compound & case & theory & remark & shortest O–La bond [Å] & largest bond length d(O–La) [Å] & distance from surface O to the bonded Ti atom of the adsorbate [Å] \\
\hline
hydroxylated (0001) slab of hexagonal La$_{2}$O$_{3}$ (OH coverage: 10.0 nm⁻²) & surface O atom (bonded to 2 La, and to Ti of the adsorbate; 0.1 Å below the adsorbate-free surface's top heavy atom) beside the adsorbed product of the step O-H* + Ti(NMe2)4 → O-Ti(NMe2)3* + HNMe2, adsorbed at a surface density of 0.83 × 10¹⁴ per cm² & r2SCAN+rVV10 & one of several forms of this termination; the surface is metastable, as it has a lower form; the product may have lower forms & 2.52 & 2.54 & 1.79 \\